Calculated properties

r²SCAN with HSE06's shift gives glassy Al0.53Si0.47O1.37N0.24 (remark: a learned potential made the glass) a calculated Tauc bandgap E_g of 5.646 eV and a RI at 633 nm of 1.666.
r²SCAN+rVV10 predicts that amorphous Hf91La9 oxide (remark: a learned potential made the glass; this method failed its lab check; its conductivities tend to be low) has a thermal conductivity (Allen-Feldman, 300 K) of 0.835 W/(m·K) and a heat diffusivity at 300 K of 0.333 mm²/s.
r²SCAN predicts that non-crystalline W55Ta5B40 (at.%) (remark: a learned potential made the glass) has a c_v (harmonic, 500 K) of 0.198 J g⁻¹ K⁻¹ and a c_v (harmonic, 600 K) of 0.204 J g⁻¹ K⁻¹.
r²SCAN gives glassy Al2O3–B2O3 (61 mol% Al2O3, 39 mol% B2O3) (remark: a learned potential made the glass) a dielectric constant κ (static) of 6.431.